According to r2SCAN+rVV10, tetragonal PbTiO₃(100) with a TaO₂(110) overlayer has a minimum atom–atom distance between film and substrate of 1.88 Å and an interfacial dipole energy of 0.202 eV.